Simulation summary

Compound & Space group & System & Theory & Remark & Isotropic ²⁷Al hyperfine coupling a [MHz] & Axial ²⁷Al hyperfine coupling b (A∥ = a + 2b) [MHz] \\
\hline
α-aluminum oxide & R$\bar{3}$c & Fe interstitial, charge +1, spin 3/2, about Ci symmetry, nucleus: Al with 6 O at 1.84 to 1.98 Å, 3.69 Å from the atom with the most spin, mean of 2 alike & DD-PBE0 on HSE06 geometries & the isotropic part lacks core polarization & 0.91 & 0.43 \\
wurtzite aluminum nitride & - & complex formed by a B atom occupying an Al lattice site and a missing Al atom, charge -2, spin 1/2, about C1 symmetry, nucleus: Al with 4 N at 1.87 to 1.95 Å, 1.95 Å from the atom with the most spin & PBEsol on HSE06 geometries & the isotropic part lacks core polarization & -19.7 & 0.74 \\